Calculated properties

Q: What does PET-MAD-S 1.6 (machine-learned potential) give for Mg3RhAg2 in P4/mmm?
A: The frequency of the lowest Γ-point optical mode (negative values denote imaginary frequencies) is 84.48 cm^-1.

Q: What does PBEsol give for Ba2BiKO5 in #71?
A: The frequency of the lowest Γ-point optical mode (negative values denote imaginary frequencies) is -30.90 cm^-1.

Q: What does PET-OMat-S (machine-learned potential) give for Hf2N2Ti in #12?
A: The frequency of the lowest Γ-point optical mode (negative values denote imaginary frequencies) is 118.4 cm^-1.

Q: What does PBEsol give for Cu2PSe4 in #121?
A: The frequency of the lowest Γ-point optical mode (negative values denote imaginary frequencies) is 66.01 cm^-1.

Task: estimate the PBEsol result for HfTiPdCu in P4mm.
Answer: frequency of the lowest Γ-point optical mode (negative values denote imaginary frequencies) 117.0 cm^-1

Task: estimate the MACE-MPA-0 (machine-learned potential) result for Ni3PtSc4 in #166.
Answer: frequency of the lowest Γ-point optical mode (negative values denote imaginary frequencies) 77.05 cm^-1

Task: estimate the PBEsol result for CaHPZn in #186.
Answer: frequency of the lowest Γ-point optical mode (negative values denote imaginary frequencies) 89.31 cm^-1

Q: What does EAM (force field) give for AgCu3 in #74?
A: The frequency of the lowest Γ-point optical mode (negative values denote imaginary frequencies) is 92.99 cm^-1.